Calculated properties

At the r2SCAN+rVV10 with HSE06 band edges level, Pb-site Er in rock-salt lead selenide (using elemental reference phases for the atomic chemical potentials) (remark: the guest's 4f shell is frozen; not checked against measurements) shows an E_form (E_F at midgap) of -3.62 eV and a most stable charge state with the Fermi level at midgap of 1 e.